Calculated properties

Cr3Si-type PtTi3 by DFT-PBEsol → formation enthalpy -0.7 eV/atom
hafnium nitride bromide (Pmmn) by rev-vdW-DF2 → lowest ω_opt(Γ) (< 0 if imaginary) 56.33 1/cm, directionally averaged lattice thermal conductivity κ_L at 300 K 9.778 W m-1 K-1, directionally averaged lattice thermal conductivity at 300 K without isotope scattering 9.890 W m-1 K-1